Simulation summary

When wz-GaN with a cation-site Y concentration of 16.7% ((0001)-oriented film at 0% epitaxial strain, biaxial, one Ga40Y8N48 special quasirandom structure, uniform switching through the hexagonal layered (h-BN-type) phase) is calculated with GGA-PBEsol (remark: not checked against measurements), the switching barrier Eb is 420.2 meV per formula unit and the E_reversed − E_initial (dopants fixed in place) is 2.4 meV per formula unit.
We ran DFT-LDA on polar orthorhombic (Pca21) Hf0.5Zr0.5O2 with Y on 6.25% of the cation sites, Ce on 3.12% of the cation sites and compensating vacancies on 1.56% of the O sites (stress-free, one quasi-random Zr15Hf14Y2CeO63 cell, uniform polarization reversal with oxygen crossing the cation planes, through Pbcm) (remark: not checked against measurements) and found that its switching barrier Eb is 146.2 meV per formula unit, its E_reversed − E_initial (dopants fixed in place) is 15.2 meV per formula unit and its Ps = ΔP/2 along the c axis is 68.1 μC/cm2.
When polar orthorhombic HfO2 (space group 29) with cation-site Mg at 3.12% and compensating O vacancies on 1.56% of the O sublattice ((001) film, εxx = εyy = -3%, single SQS cell (Hf31MgO63), lowest unconstrained switching pathway found, 32 f.u. switched) is calculated with r²SCAN (remark: not checked against measurements; the path passes a structure below both polar states), the switching barrier Eb is 27.0 meV per formula unit.
We ran r2SCAN+rVV10 on orthorhombic Pca2_1 Hf0.5Zr0.5O2 with Al and Ce on 6.25% and 3.12% of the cation sites and compensating V_O on 1.56% of the O sites (zero pressure, single Zr15Hf14Al2CeO63 SQS realization, uniform (no nucleation or domain walls) switching through the tetragonal phase) (remark: not checked against measurements; the tetragonal structure is distorted) and found that its switching barrier Eb is 34.9 meV per formula unit, its E_reversed − E_initial (dopants fixed in place) is 18.1 meV per formula unit and its Ps = ΔP/2 along the c axis is 45.6 μC/cm2.